Formula	Case	Functional	Remark	Energy of reaction (final minus initial state) [eV]
V_O defect in the interface region of SiO2 on Si(110)	2.6 Å into the amorphous SiO2 from interface 1, total charge 0, reaction: Si-Si + a free H atom → Si• + H-Si, or a bridge of H	RPBE	one path at one site in one model; not checked against measurements	-0.98
a Si dangling bond (backed by one Ge, one O and one Si) near the interface of HfO2/SiO2 on Si0.75Ge0.25(001) strained to Si	0.6 Å into the Si0.75Ge0.25 from interface 1, the upper (001) face of Si0.75Ge0.25 against SiO2, total charge 0, reaction: Si-H + H2S → Si-SH + H2	RPBE	one path at one site in one model; an end point may not be fully relaxed; the reactants have a lower arrangement; the products have a lower arrangement; not checked against measurements	1.47